DFT results

crystal	symmetry	case	theory	remark	surface energy [J/m²]
Bi4Si3Se12	I-43d	(110) slab	DFT (r2SCAN)	perhaps lowered by a distortion	0.10
AlNaGe2P4	Pc	(010) slab	DFT (r2SCAN)	-	0.44
Ba2MgHgP2F2	P-4m2	(102) surface	r²SCAN+rVV10	-	0.66
GaBeTi	P63/mmc	(10-14) slab	DFT (r2SCAN)	-	1.97
LiC32O4N2H33	P1	(010) slab	r²SCAN+D4	-	0.10
Bi2BaO4	C2/c	(10-1) slab	r²SCAN+U	-	0.20
VAuO4	C2/c	(11-1) slab	DFT (r2SCAN)	-	0.42
Zn3MgAs3	Imm2	(501) slab	DFT (r2SCAN)	-	0.51